According to LAK with a full core hole on r²SCAN geometries, an O atom (neighbours Zn at 1.87 Å (which has 4 O), Zn at 1.97 Å (5 O), In at 2.04 Å (6 O)) in amorphous InGaZnO4 (defect-free, quenched sample 7, 1 eV broadening, energy scale calibrated to ZnO's measured peak) (remark: such values missed their lab check; a learned potential made the glass) has an E<sub>onset</sub> (O K-edge, σ = 0.25 Mb) of 531.49 eV, an O K-edge XAS intensity-weighted average energy (IWAE, 528–548 eV) of 538.42 eV, an O K-edge NEXAFS peak position (1st of 4) of 533.5 eV, an O K-edge absorption peak energy (2nd of 4 peaks) of 535.6 eV, an energy position of peak 3 of 4 in the O K-edge absorption spectrum of 537.6 eV and an energy of the 4th of 4 peaks in the oxygen K-edge X-ray absorption spectrum of 543.0 eV.